First-principles data

Crystal & Space group & System & Functional & Result \\
\hline
Ba3ZnTa2O9 & P-3m1 & neutral O vacancy, O-rich & r2SCAN meta-GGA & formation energy E$_f$ 6.09 eV \\
ordered Hf$_{0.4}$Zr$_{0.6}$Ge & Pnma, No. 62 & - & r2SCAN meta-GGA & G 74 GPa; elastic modulus 187 GPa \\